{"formula": "ordered AgBTe1.5Se0.5", "sg": "C2", "xc": "optB88-vdW", "remark": "doubtful: it includes the strain energy of another functional's geometry", "energy of mixing from AgBSe2 and AgBTe2 in the I-42d structure [meV/atom]": 7.365}